Q: What does r2SCAN meta-GGA give for monoclinic Au2Cd4Mg5 (space group C2/m)?
A: The volume per atom is 19.8 Å³ per atom.

Q: What does r2SCAN meta-GGA give for Zr3Cu4Ge2 (space group P-62m)?
A: The calculated bandgap energy is 0.00 eV.

Q: What does r²SCAN+rVV10 give for Sc2CF2 (space group P-3m1)?
A: The bulk modulus B_0 is 89 GPa.

Q: What does r2SCAN meta-GGA give for the (110) surface of Nb3Au2 (space group I4/mmm) (slab: large)?
A: The E_ad of F using r²SCAN is -2.152 eV.

Task: estimate the r2SCAN meta-GGA result for monoclinic HfO20Sn9 (space group C2/m).
Answer: net spin moment 0.00 μB per atom

Task: estimate the r²SCAN+rVV10 result for monoclinic Hg2Tl7 (space group C2/m).
Answer: density 12.04 g/cm³, decomposition energy ΔE_d (compound minus competing phases) 11 meV/atom, crystal binding energy relative to isolated atoms 2.00 eV/atom and DOS at the Fermi level 0.47 per eV per atom

Q: What does r2SCAN meta-GGA give for monoclinic NP2Zr6 (space group C2/m)?
A: The bulk modulus B_0 is 147 GPa.

Q: What does r2SCAN meta-GGA give for the (20-1) surface of Li2Sn2S3 (space group C2/m) (remark: on (20−1), next to S and Sn)?
A: The r2SCAN energy of H2 fragments coadsorbed on neighboring sites is 1.10 eV.

Task: estimate the r²SCAN+rVV10 result for C40 niobium disilicide (space group P6_222).
Answer: elongation of the equilibrium morphology 1.08, flatness of the Wulff construction 1, area-weighted mean surface energy from the Wulff construction 2.273 J m-2, 5 nm particle formation energy -0.304 eV/atom and sphericity Ψ of the equilibrium particle shape 0.96

Q: What does the study of adsorption in BEEF-vdW (on RPBE's structures) give for rock-salt scandium nitride (100)?
A: The BEEF-vdW ensemble uncertainty in the O adsorption energy is 0.14 eV.

Q: What does r2SCAN meta-GGA give for the (110) surface of Nb4Ni5Sn5 (space group I-4) (no spin)?
A: The surface energy per unit area is 1.77 J m-2.

Task: estimate the HSE06, as a correction to r²SCAN+rVV10 result for cubic ordered ZnTe0.75Se0.25 (110) (space group P-43m).
Answer: ionization energy (HSE06) 5.71 eV and EA (HSE06) 3.56 eV